Formula	Case	Method	Remark	Result
a-InGaZnO<sub>4</sub> (cooling rate 3 K/ps)	Ga atom (bonded to 4 O; 2.66 Å from the defect) at interstitial H (charge -1; as H on metal; nearest metals Zn at 1.7 Å, Zn at 1.9 Å, In at 2.2 Å, Ga at 2.7 Å and Ga at 3.1 Å)	HSE06 on r2SCAN geometries	such values missed their lab check; a learned potential made the glass; usually not the lowest form at this charge; includes a lasting rearrangement of the glass	NQCC C_Q for Ga-71 12.7 MHz
amorphous In-Ga-Zn oxide (In:Ga:Zn = 2:1:1)	Ga atom (with a share of the trapped electrons; neighbours O at 1.82, 1.83 and 1.91 Å; nearest metal Ga at 2.48 Å; 3.33 Å from the defect) at an O vacancy holding one H (charge -1; as H on metal; the missing O was bonded to 1 In, 1 Ga and 1 Zn; nearest metals Zn at 1.9 Å, In at 2.2 Å, Ga at 2.4 Å, Ga at 3.0 Å and Ga at 3.4 Å)	LAK on r2SCAN geometries	such values missed their lab check; a learned potential made the glass; metals trap two of the electrons, and in HSE06 such forms are almost never as stable as charge +1; includes a lasting rearrangement of the glass; the sign means little, as η is near 1	NQCC C_Q for Ga-71 15.3 MHz; quadrupolar asymmetry 0.96
amorphous mixed oxide of indium, gallium and zinc in the atomic proportions 2:2:1	Ga atom (bonded to 4 O at 1.83 to 1.87 Å), undefected host, quenched structure no. 7	LAK on r2SCAN geometries	such values missed their lab check; a learned potential made the glass	NQCC C_Q for Ga-71 -7.8 MHz
amorphous mixed oxide of indium, gallium and zinc in the atomic proportions 1:2:1	Ga atom (bonded to 4 O; 3.27 Å from the defect) at interstitial H (charge -1; as H on metal; nearest metals Zn at 1.6 Å, In at 1.9 Å, Ga at 2.8 Å, In at 2.9 Å and In at 2.9 Å)	r2SCAN meta-GGA	such values missed their lab check; a learned potential made the glass; usually not the lowest form at this charge; the sign means little, as η is near 1	NQCC C_Q for Ga-71 -14.7 MHz; quadrupolar asymmetry 0.98
amorphous mixed oxide of indium, gallium and zinc in the atomic proportions 1:1:2	Ga atom (bonded to 5 O; to 4 O without the defect; 2.57 Å from the defect) at interstitial H (charge -1; as a hydroxyl; nearest metals Zn at 2.4 Å, Ga at 2.6 Å, Ga at 2.7 Å, Zn at 3.0 Å and Ga at 3.0 Å)	HSE06 on r2SCAN geometries	such values missed their lab check; a learned potential made the glass; metals trap two of the electrons, and in HSE06 such forms are almost never as stable as charge +1	NQCC C_Q for Ga-71 11.9 MHz
a-Ga<sub>2</sub>O<sub>3</sub>	Ga atom (bonded to 5 O at 1.89 to 1.99 Å), undefected host, quenched structure no. 2	r2SCAN meta-GGA	such values missed their lab check; a learned potential made the glass	NQCC C_Q for Ga-71 14.0 MHz; quadrupolar asymmetry 0.24
non-crystalline Ga-Zn oxide of metal composition Ga:Zn = 5:1	Ga atom (bonded to 4 O at 1.80 to 1.92 Å), undefected host, quenched structure no. 1	r2SCAN with semicore states	such values missed their lab check; a learned potential made the glass	NQCC C_Q for Ga-71 17.7 MHz
amorphous In-Ga-Zn oxide (In:Ga:Zn = 1:4:1)	Ga atom (bonded to 4 O; 2.80 Å from the defect) at interstitial H (charge -1; as a hydroxyl; nearest metals Ga at 2.4 Å, Zn at 2.5 Å, Zn at 2.5 Å, Ga at 2.8 Å and In at 3.0 Å)	HSE06 on r2SCAN geometries	such values missed their lab check; a learned potential made the glass; it may ionize in a larger cell; metals trap two of the electrons, and in HSE06 such forms are almost never as stable as charge +1	NQCC C_Q for Ga-71 19.9 MHz
amorphous In-Ga-Zn oxide (In:Ga:Zn = 2:3:1)	Ga atom (bonded to 4 O; 2.55 Å from the defect) at interstitial H (charge +1; as a hydroxyl; nearest metals Ga at 2.6 Å, In at 2.6 Å, Ga at 2.7 Å, In at 2.8 Å and In at 3.0 Å)	r2SCAN meta-GGA	such values missed their lab check; a learned potential made the glass	NQCC C_Q for Ga-71 -24.8 MHz; quadrupolar asymmetry 0.59
non-crystalline In-Ga oxide of metal composition In:Ga = 1:2	Ga atom (bonded to 4 O; 2.62 Å from the defect) at interstitial H (charge +1; as a hydroxyl; nearest metals Ga at 2.4 Å, In at 2.5 Å, Ga at 2.6 Å, In at 2.7 Å and Ga at 2.8 Å)	r2SCAN meta-GGA	such values missed their lab check; a learned potential made the glass	NQCC C_Q for Ga-71 -12.6 MHz; quadrupolar asymmetry 0.25
non-crystalline Ga-Zn oxide of metal composition Ga:Zn = 1:1	Ga atom (bonded to 4 O; 3.88 Å from the defect) at interstitial H (charge -1; as H on metal; nearest metals Zn at 1.7 Å, Zn at 1.9 Å, Zn at 2.3 Å, Zn at 2.8 Å and Zn at 3.0 Å)	HSE06 on r2SCAN geometries	such values missed their lab check; a learned potential made the glass; usually not the lowest form at this charge; includes a lasting rearrangement of the glass	NQCC C_Q for Ga-71 -20.0 MHz
amorphous mixed oxide of indium, gallium and zinc in the atomic proportions 1:3:2	Ga atom (bonded to 5 O; 3.74 Å from the defect) at an O vacancy (charge +2; the missing O was bonded to 2 In, 1 Ga and 1 Zn; nearest metals In at 2.1 Å, Ga at 2.2 Å, Zn at 2.5 Å, Zn at 3.6 Å and In at 3.6 Å)	HSE06 on r2SCAN geometries	such values missed their lab check; a learned potential made the glass; the sign means little, as η is near 1	NQCC C_Q for Ga-71 -16.7 MHz
non-crystalline In-Ga oxide of metal composition In:Ga = 1:5	Ga atom (bonded to 4 O; to 5 O without the defect; 2.96 Å from the defect) at interstitial H (charge -1; as a hydroxyl; nearest metals Ga at 2.5 Å, Ga at 2.5 Å, Ga at 2.7 Å, Ga at 3.0 Å and Ga at 3.1 Å)	r2SCAN meta-GGA	such values missed their lab check; a learned potential made the glass; metals trap two of the electrons, and in HSE06 such forms are almost never as stable as charge +1; includes a lasting rearrangement of the glass	NQCC C_Q for Ga-71 13.7 MHz; quadrupolar asymmetry 0.64
non-crystalline Ga-Zn oxide of metal composition Ga:Zn = 1:2	Ga atom (bonded to 4 O; to 5 O without the defect; 3.87 Å from the defect) at an O vacancy holding one H (charge -1; as H on metal; the missing O was bonded to 2 Ga and 1 Zn; nearest metals Ga at 1.6 Å, Ga at 1.7 Å, Zn at 2.1 Å, Zn at 2.6 Å and Zn at 3.5 Å)	r2SCAN meta-GGA	such values missed their lab check; a learned potential made the glass; metals trap two of the electrons, and in HSE06 such forms are almost never as stable as charge +1	NQCC C_Q for Ga-71 27.4 MHz; quadrupolar asymmetry 0.37
amorphous In-Ga-Zn oxide (In:Ga:Zn = 3:2:1)	Ga atom (bonded to 5 O; 3.30 Å from the defect) at interstitial H (charge +1; as a hydroxyl; nearest metals In at 2.4 Å, In at 2.6 Å, Ga at 2.6 Å, Ga at 2.6 Å and Zn at 2.7 Å)	LAK on r2SCAN geometries	such values missed their lab check; a learned potential made the glass	NQCC C_Q for Ga-71 -13.4 MHz
non-crystalline In-Ga oxide of metal composition In:Ga = 2:1	Ga atom (bonded to 4 O at 1.83 to 1.86 Å), undefected host, quenched structure no. 1	r2SCAN meta-GGA	such values missed their lab check; a learned potential made the glass	NQCC C_Q for Ga-71 25.9 MHz; quadrupolar asymmetry 0.08
non-crystalline In-Ga oxide of metal composition In:Ga = 3:1	Ga atom (bonded to 4 O at 1.81 to 1.89 Å) (the lower in coupling of 2 such), undefected host, quenched structure no. 1	LAK on r2SCAN geometries	such values missed their lab check; a learned potential made the glass	NQCC C_Q for Ga-71 -20.1 MHz
amorphous In-Ga oxide (In:Ga = 1:1)	Ga atom (neighbours O at 1.84, 1.84 and 1.87 Å; H at 1.55 Å; nearest metal Ga at 3.11 Å; 1.55 Å from the defect) at interstitial H (charge -1; as H on metal; nearest metals Ga at 1.5 Å, In at 1.9 Å, In at 3.1 Å, Ga at 3.2 Å and Ga at 3.2 Å)	LAK on r2SCAN geometries	such values missed their lab check; a learned potential made the glass; usually not the lowest form at this charge	NQCC C_Q for Ga-71 -12.5 MHz; quadrupolar asymmetry 0.88